the 180° domain wall on (110) in tetragonal BaTiO3, at -2% biaxial strain across the polar axis by LDA on r2SCAN+rVV10 geometries (remark: not checked against measurements) => domain wall formation energy (DWE) 28.7 mJ/m²